At the RPBE level, Mg_1 on Rh(110) (remark: the same calculation in r2SCAN+rVV10 missed its lab check on barriers) shows a surface migration energy by the hopping mechanism, easiest direction of 0.229 eV, a second-lowest directional hopping barrier for surface diffusion of 1.064 eV and an activation energy for adatom exchange with a surface atom of 0.702 eV.
At the LAK on r2SCAN geometries level, In-substituted Zn2SnO4 (P4122) (3.12% Zn-site substitution, [In] = 7.7×10²⁰ cm⁻³) (neutral impurity under periodic boundary conditions, site surrounded by 6 O, site-symmetry group 2, cell held at the undoped r2SCAN lattice, without spin-orbit coupling) (remark: not checked against measurements; another form is close in energy, and other methods may prefer it) shows a ΔEV on doping (host-core aligned) of -0.023 eV, a band-unfolding weight of the VBM state of 95 %, a VBM weight on In of 0.0 %, an EC(doped) − EC(undoped) with the host cores aligned of -0.065 eV, a CBM spectral weight of 100 % and an In contribution to the conduction band minimum of 2.1 %.